Calculated properties

| crystal | space group | functional | result |
|---|---|---|---|
| PdC₁₀N₂H₁₀Cl₆ | P1̄ | r2SCAN+rVV10 | electron effective mass at 17° from [11̄1̄] 2.7 mₑ; conduction-band effective mass at 10° to the b direction 3.2 mₑ; electron effective mass at 14° from [101] 33 mₑ |
| Fe2Pd9Zn | P4/mmm | r2SCAN | heat of formation -0.2 eV atom⁻¹ |
| TiPt₁₂Ga₃ | P4/mmm | r2SCAN | modulus of rigidity 85.3 GPa; E-modulus 229 GPa; negative ratio of transverse to axial strain 0.34; crystal density 18 g cm⁻³; bulk modulus 242 GPa; A^U 0.15 |
| TaVPd₆ | P4/mmm | r2SCAN | crystal density 12 g cm⁻³ |
| LaMg₆Zn₆ | Immm | r2SCAN | elastic constant C44 41.3 GPa; elastic constant C55 46.9 GPa; elastic constant C66 42.7 GPa |
| Rb₃TeBr | Pnma | r2SCAN+rVV10 | volume per atom 41 Å3/atom |
| La₅Ir₂Ge | I4/mcm | r2SCAN | heat of formation -0.8 eV atom⁻¹ |
| PuPd2Au4 | I4/mmm | r2SCAN | calculated SOC-corrected band gap 0.00 eV |
| Bi₂O₂(SO₄) | C2/c | r2SCAN | electron density-of-states effective mass 0.64 mₑ; effective DOS N_c (T = 300 K) 1.3e+19 per cm³; splitting between the lowest and second-lowest conduction bands 0.75 eV; effective mass (holes) 1.8 mₑ; density-of-states mass m_d* for holes 3.0 mₑ; hole effective density of states (Nv) at 300 K 1.3e+20 per cm³ |
| Cd₂(BO₃)(OH)·H₂O | P1 | HSE06 | calculated bandgap 3.6 eV |
| Sc₅Cu₂Bi | I4/mcm | r2SCAN | wavelength of the dip in reflectivity 440 nm; reflectivity at the dip 34 % |
| CaIrPtGe2 | I-4m2 | r2SCAN | width of the energy range where the principal components of Re ε differ in sign 0.00 eV; mean interband ε″ (800–2500 nm) 27 |
| lanthanum yttrium sulfide (LaYS₃) | Pnma | r2SCAN | bulk modulus B_0 80 GPa |
| AcNpN2I | P21/m | r2SCAN+rVV10 | ⟨q_Bader⟩(Ac) 2.01 e; ⟨q_Bader⟩(Np) 2.01 e; ⟨q_Bader⟩(N) -1.62 e; ⟨q_Bader⟩(I) -0.77 e |
| RbTl₃Cl₄ | Cmmm | r2SCAN+rVV10 | minimum Tl–Cl interatomic distance 3.19 Å; minimum Rb–Cl interatomic distance 3.21 Å |
| CeS₂I₂ | P1̄ | r2SCAN + spin-orbit coupling | VB spin splitting 0.00 meV; valence-band linear Rashba/Dresselhaus spin-splitting coefficient 0.00 eV Å; magnitude of the conduction-band spin splitting 0.00 meV; k-linear conduction-band spin-splitting coefficient 0.00 eV Å |